First-principles data

## Rb2MnSc2S6 (C2/m)
r2SCAN results
site-averaged Mn spin moment (incl. induced contributions): 3 μB

## NiRh2Cu (Pmm2)
r2SCAN results
site-averaged Ni spin moment (incl. induced contributions): 0.78 μB

## WPd6Ga (P4/mmm)
r2SCAN results
site-averaged W spin moment (incl. induced contributions): 0.67 μB

## ZnCoTeO6 (P-31c)
r2SCAN+U results
site-averaged Co spin moment (incl. induced contributions): 1 μB

## ZrTi4Co (C2/m)
r2SCAN results
site-averaged Co spin moment (incl. induced contributions): 0.92 μB

## copper sulfate (Pban)
r2SCAN+U+rVV10 results
site-averaged Cu spin moment (incl. induced contributions): 1 μB

## SrCa2SbO6 (R-3)
r2SCAN results
site-averaged O spin moment (incl. induced contributions): 0.17 μB

## NbCrIr2 (P4/mmm)
r2SCAN results
site-averaged Cr spin moment (incl. induced contributions): 2.87 μB

## CrF3 (Pnma)
r2SCAN+U results
site-averaged Cr spin moment (incl. induced contributions): 3 μB

## V2CrRh (P4/mmm)
r2SCAN results
site-averaged V spin moment (incl. induced contributions): 1.59 μB
site-averaged Cr spin moment (incl. induced contributions): 2.11 μB

## RaCr(AsO4)2 (C2/m)
r2SCAN+U results
site-averaged Cr spin moment (incl. induced contributions): 2 μB

## KNaRhCl6 (P312)
r2SCAN+rVV10 results
site-averaged Rh spin moment (incl. induced contributions): 1 μB

## NaGdCr2O8 (I-4m2)
r2SCAN results
site-averaged Gd spin moment (incl. induced contributions): 7 μB

## AuCrGeSe3 (Cmcm)
r2SCAN results
site-averaged Cr spin moment (incl. induced contributions): 3 μB

## TaVF6 (R-3m)
r2SCAN+U results
site-averaged Ta spin moment (incl. induced contributions): 1 μB
site-averaged V spin moment (incl. induced contributions): 3 μB

## Sc2FeRh (P4/mmm)
r2SCAN results
site-averaged Fe spin moment (incl. induced contributions): 1.51 μB

## MnFe2 (Cmcm)
r2SCAN results
site-averaged Mn spin moment (incl. induced contributions): 3.69 μB

## Sc2V2Ge2N (I4/mmm)
r2SCAN results
remark: With all its spins parallel, the crystal lies 106 meV per spin above this order in r2SCAN, which is far more than in the model. So its spins don't follow the model, and none of these values can be relied on
site-averaged V spin moment (incl. induced contributions): 2.01 μB

## TlPbCoCl5 (C2/c)
r2SCAN+U+rVV10 results
site-averaged Co spin moment (incl. induced contributions): 3 μB

## CaGdAgS3 (C2/m)
r2SCAN results
site-averaged Gd spin moment (incl. induced contributions): 7 μB

## C16H28CuN2O10S4 (P-1)
r2SCAN+rVV10 results
site-averaged Cu spin moment (incl. induced contributions): 1 μB

## PbPdIrO6 (P-31c)
r2SCAN results
site-averaged Ir spin moment (incl. induced contributions): 2.5 μB

## Sr2MnGe2OS6 (P-421m)
r2SCAN results
site-averaged Mn spin moment (incl. induced contributions): 5 μB

## VWFe2 (P4/mmm)
r2SCAN results
site-averaged V spin moment (incl. induced contributions): 1.33 μB
site-averaged Fe spin moment (incl. induced contributions): 2.25 μB